r²SCAN+rVV10 gives HI3O8 in P21/c, no. 14 a shear modulus of 22.7 GPa, a Young's modulus of 55.5 GPa, a Poisson ratio of 0.22, a density of 5.29 g/cm³, a hydrostatic bulk modulus of 31.9 GPa and a universal anisotropy index of 0.54. r²SCAN gives PtPd4Mn in P2/m, no. 10 a shear modulus of 59.9 GPa, a Young's modulus of 162 GPa, a Poisson ratio of 0.35, a density of 12.5 g/cm³, a hydrostatic bulk modulus of 182 GPa and a universal anisotropy index of 0.93. r²SCAN predicts that Zn4AgPd5 in P4/mmm, no. 123 has a shear modulus of 53.1 GPa, a Young's modulus of 143 GPa, a Poisson ratio of 0.35, a density of 10.4 g/cm³, a hydrostatic bulk modulus of 155 GPa and a universal anisotropy index of 1.6. r²SCAN predicts that Mg5LaSr4 in P4/mmm, no. 123 has a shear modulus of 13.4 GPa, a Young's modulus of 33.6 GPa, a Poisson ratio of 0.25, a density of 2.83 g/cm³, a hydrostatic bulk modulus of 22.2 GPa and a universal anisotropy index of 2.1.